| compound | system | method | remark | result |
|---|---|---|---|---|
| single Ag atom adsorbed on Nb(110) | - | transition-state theory on r2SCAN+rVV10 | this method missed its lab check on barriers | single-path hopping rate in the most favourable direction at 25 °C 8.6e+07 s⁻¹; single-path hopping rate in the most favourable direction at 100 °C 5.6e+08 s⁻¹; single-path hopping rate in the most favourable direction at 250 °C 4.8e+09 s⁻¹; single-path hopping rate in the most favourable direction at 400 °C 1.6e+10 s⁻¹ |
| (100) surface of Si0.5Ge0.5 in the 2×1 reconstruction with one H at each end of every dimer | etch step (*Ge)(*Si)(*SiH)GeH + HF(g) → (*Ge)(*SiH)GeHF + *SiH (HF breaking the Ge-Si back bond), bond cleavage at the Ge initially bound to H (1.54 Å), Si (2.40 Å), Si (2.46 Å) and Ge (2.44 Å), the broken bond being 2.40 Å long, 1.22 nm² cell | r2SCAN+rVV10 | this method missed its lab check on barriers; one random arrangement of the alloy | E_a (from the adsorbed state) 1.86 eV; E(TS) − E(separated reactants) 1.62 eV; E_a (reverse) 1.38 eV; overall E_a (max. rise from any state to a later state) 1.86 eV |
| decomposition of HfNI3* into HfI3* and N* over Hf/N-terminated HfN(100) | - | rev-vdW-DF2 | further bonds break past the saddle | r(Hf···N) of the scissile bond in the transition structure 3.88 Å; imaginary frequency of the transition state (magnitude, rigid slab) 35 cm⁻¹; net Bader charge on the adsorbate in the activated complex -1.90 e; ZPE correction to the forward barrier -0.02 eV |
| substitutional phosphorus on an tantalum site in a-Ta40W35Si25 | avg. over sites | RPBE on r2SCAN geometries | not checked against measurements; a learned potential made the glass; only 1 site gave a value; sites were chosen for an easy hop of the host's atom | jump barrier into an adjacent tantalum vacancy 0.28 eV |